DFT results

Calculations on La4Sb2O in I4/mmm, No. 139 with r2SCAN+rVV10 yield a Fermi-level density of states g(EF) in the presence of SOC of 0.74 per eV per atom. With r2SCAN, we obtain for ErPt3Al5 in Pnma, No. 62 a Fermi-level density of states g(EF) in the presence of SOC of 0.30 per eV per atom. Calculations on RbNiPu2S4 in Cmcm, No. 63 with r2SCAN yield a Fermi-level density of states g(EF) in the presence of SOC of 0.40 per eV per atom. With r2SCAN, we obtain for PuNi4 in C2/m a Fermi-level density of states g(EF) in the presence of SOC of 0.96 per eV per atom. Calculations on HfPd5Sb in P4/mmm, No. 123 with r2SCAN yield a Fermi-level density of states g(EF) in the presence of SOC of 0.30 per eV per atom. Calculations on Hf3Ni4Si4 in Immm, No. 71 with r2SCAN yield a Fermi-level density of states g(EF) in the presence of SOC of 0.22 per eV per atom and a binding energy per atom relative to free atoms (SOC included) of 5.87 eV per atom. With r2SCAN, we obtain for Mn2FeIr in I4/mmm, No. 139 a Fermi-level density of states g(EF) in the presence of SOC of 0.61 per eV per atom and a binding energy per atom relative to free atoms (SOC included) of 4.59 eV per atom. Calculations on PuCuPF in P4/nmm, No. 129 with r2SCAN yield a Fermi-level density of states g(EF) in the presence of SOC of 0.17 per eV per atom. Calculations on HfWMn4 in F-43m, No. 216 with r2SCAN yield a Fermi-level density of states g(EF) in the presence of SOC of 0.77 per eV per atom and a binding energy per atom relative to free atoms (SOC included) of 4.40 eV per atom. With r2SCAN, we obtain for RaNiH4 in Cmcm, No. 63 a Fermi-level density of states g(EF) in the presence of SOC of 0.03 per eV per atom. Calculations on Hf6RhBi2 in P-62m with r2SCAN yield a Fermi-level density of states g(EF) in the presence of SOC of 0.52 per eV per atom. Calculations on GdIrBN in P4/nmm with r2SCAN yield a Fermi-level density of states g(EF) in the presence of SOC of 0.14 per eV per atom.